Simulation summary

* Ba₂Zn₂Al₃ (C2/m): r2SCAN meta-GGA perceptual lightness L* 75, colour parameter a* 0.00, CIE 1976 b* coordinate -2, chroma C* 2
* La₂MgAg₃Zn₄ (P-4m2): r2SCAN meta-GGA perceptual lightness L* 83, colour parameter a* -3, CIE 1976 b* coordinate 9, chroma C* 10
* GaHf₂Te₄ (C2/m): r2SCAN+rVV10 perceptual lightness L* 66, colour parameter a* 6, CIE 1976 b* coordinate 10, chroma C* 11
* Co₂NiRh (I4/mmm): r2SCAN meta-GGA perceptual lightness L* 84, colour parameter a* 2, CIE 1976 b* coordinate -1, chroma C* 2
* Mg4NbPt5 (P4/mmm): r2SCAN meta-GGA perceptual lightness L* 84, colour parameter a* 2, CIE 1976 b* coordinate 6, chroma C* 7
* VFeIrGa (F-43m): r2SCAN meta-GGA perceptual lightness L* 78, colour parameter a* 4, CIE 1976 b* coordinate -1, chroma C* 4
* La₂Pd₄InSn (P-3m1): r2SCAN meta-GGA perceptual lightness L* 65, colour parameter a* 11, CIE 1976 b* coordinate -2, chroma C* 11
* HfTa₅B₄ (P4/m): r2SCAN meta-GGA perceptual lightness L* 77, colour parameter a* -2, CIE 1976 b* coordinate 2, chroma C* 3
* Sc₄Pd₂ZnIn (R-3m): r2SCAN meta-GGA perceptual lightness L* 65, colour parameter a* 1, CIE 1976 b* coordinate -1, chroma C* 2
* La₂Rh₂Ge (C2/c): r2SCAN meta-GGA perceptual lightness L* 76, colour parameter a* 2, CIE 1976 b* coordinate 0.00, chroma C* 2
* Ca₃Ir₄Ga₄ (I-43m): r2SCAN meta-GGA perceptual lightness L* 72, colour parameter a* -3, CIE 1976 b* coordinate 2, chroma C* 4
* Ru₄Rh₂Pt₃ (C2/m): r2SCAN meta-GGA perceptual lightness L* 91, colour parameter a* 0.00, CIE 1976 b* coordinate 1, chroma C* 1
* Tm₃Mg₂Al₂ (Cmmm): r2SCAN meta-GGA perceptual lightness L* 79, colour parameter a* -1, CIE 1976 b* coordinate 1, chroma C* 2
* Nb₂RhGa₃ (P6₃/mmc): r2SCAN meta-GGA perceptual lightness L* 77, colour parameter a* 0.00, CIE 1976 b* coordinate -1, chroma C* 1
* MgZrSb (P4/nmm): r2SCAN meta-GGA perceptual lightness L* 73, colour parameter a* 0.00, CIE 1976 b* coordinate -5, chroma C* 5
* Ca₂InSn (P4/mmm): r2SCAN meta-GGA perceptual lightness L* 80, colour parameter a* 2, CIE 1976 b* coordinate 12, chroma C* 12
* Ca₅InSn₄ (P4/mmm): r2SCAN meta-GGA perceptual lightness L* 80, colour parameter a* 2, CIE 1976 b* coordinate 17, chroma C* 17
* Ag₅F (Cm): r2SCAN meta-GGA perceptual lightness L* 82, colour parameter a* 3, CIE 1976 b* coordinate 14, chroma C* 14
* Sr₂Pd₃Zn₅ (Ibam): r2SCAN meta-GGA perceptual lightness L* 88, colour parameter a* -2, CIE 1976 b* coordinate 10, chroma C* 10
* BaCuP (P6₃/mmc): r2SCAN meta-GGA perceptual lightness L* 70, colour parameter a* 2, CIE 1976 b* coordinate 6, chroma C* 7
* Sc6Ru5Au (Immm): r2SCAN meta-GGA perceptual lightness L* 73, colour parameter a* 1, CIE 1976 b* coordinate 8, chroma C* 8
* LaNiCuAs2 (I-4m2): r2SCAN meta-GGA perceptual lightness L* 72, colour parameter a* 2, CIE 1976 b* coordinate -1, chroma C* 2
* Hf₂Rh₆B (Fm-3m): r2SCAN meta-GGA perceptual lightness L* 75, colour parameter a* 2, CIE 1976 b* coordinate -3, chroma C* 4
* Ta₃Sn (P4/mmm): r2SCAN meta-GGA perceptual lightness L* 78, colour parameter a* 0.00, CIE 1976 b* coordinate 0.00, chroma C* 0.00